| formula | space group | case | measured | functional | remark | result |
|---|---|---|---|---|---|---|
| ordered Mg$_{0.5}$Zn$_{0.5}$O | Cm, No. 8 | (001)-plane biaxial strain: +1.6% | - | GGA-PBEsol | - | energy difference ΔE with respect to the unstrained lattice 3.072 meV/atom; half-trace of the in-plane stress tensor (compression negative) 2.741 GPa |
| Zr$_2$PdLi$_3$Al$_2$ | P3m1, No. 156 | constrained to the Zr$_2$PdCu$_3$Al$_2$ lattice | - | HSE | - | density of states within about 0.2 eV of the Fermi energy 0.489 states/eV per atom |
| PtS | P42/m | - | PtS (P42/mmc): band gap = 0.64 eV (thermal gap) | mBJ | - | theoretical lowest direct band-gap energy E$_{dir}$ 0.566 eV |
| NiVF$_6$ | R-3, No. 148 | - | - | CHGNet 0.3.0 (machine-learned potential) | not the ground state; without LO-TO splitting | highest optical phonon frequency at Γ 587 cm-1 |
| C$_8$H$_{16}$N$_2$O$_8$S$_2$ | P-1, No. 2 | -1% [001] uniaxial strain | - | r2SCAN+D3(BJ) | doubtful | electron effective mass 3.99 m0 |
| TiNbRh$_2$Cu | Ama2, No. 40 | constrained to the TiNbCo$_2$Cu lattice | - | r2SCAN+rVV10 | - | density of states within about 0.4 eV of the Fermi energy 0.659 states/eV per atom |
| TiV$_2$W | Immm, No. 71 | - | - | r²SCAN | - | v$_t$ (polycrystal) 2.691 km/s; Debye temperature Θ$_D$ from the average sound velocity 366.3 K |
| Nb$_6$AlAu | Pm-3, No. 200 | - | - | HSE | - | density of states within about 0.2 eV of the Fermi energy 1.260 states/eV per atom |
| CdSbP | R3m, No. 160 | - | - | DFT-LDA | - | density of states within about 0.2 eV of the Fermi energy 0.367 states/eV per atom; average electron speed at the Fermi level 8.595 10⁵ m/s |
| MnTcF$_6$ | Fm-3m, No. 225 | NSP calculation | - | r²SCAN | - | energy referenced to the solution from a ferromagnetic initial guess 4650 meV per Mn atom |
| BeCuGaSe$_3$ | Cc, No. 9 | - | - | PET-OMat-S+D3(BJ) (machine-learned potential) | - | volume per atom 20 A^3/atom |
| Fe7Ni | Fm-3m | - | - | r²SCAN | not the ground state | spin polarization around the Fermi energy -72.75 %; largest local spin magnetic moment μ$_{spin}$ 2.918 Bohr magnetons |